Calculated properties

tetragonal Ga<sub>2</sub>Co<sub>2</sub>Ir<sub>2</sub>MnHf in P-4m2, No. 115 | GGA-PBEsol | cell volume per atom: 13.5 Å³/atom
Nb6PdGa in R-3 | r²SCAN | cell volume per atom: 17.2 Å³/atom
monoclinic Zr<sub>4</sub>Co<sub>4</sub>AlGa intermetallic in C2/m, No. 12 | MACE-MPA-0 (machine-learned potential) | cell volume per atom: 16.0 Å³/atom
RePt2 in I41/amd | GGA-PBEsol | cell volume per atom: 14.8 Å³/atom
LaHI2 in R3m | r2SCAN+D3(BJ) | cell volume per atom: 30.1 Å³/atom
rhombohedral nickel silver copper antimonide Ni<sub>3</sub>AgCu<sub>2</sub>Sb<sub>2</sub> in R3m, No. 160 | MACE-MPA-0 (machine-learned potential) | cell volume per atom: 14.8 Å³/atom
monoclinic CdAg<sub>2</sub>SiSTe<sub>3</sub> in Cm, No. 8, ordering with Cm symmetry, 67% of pairs unlike | r²SCAN | cell volume per atom: 28.9 Å³/atom
tetragonal Ba<sub>2</sub>Cu<sub>4</sub>Sn<sub>3</sub>Bi intermetallic in P-4m2, No. 115 | HISS | cell volume per atom: 24.3 Å³/atom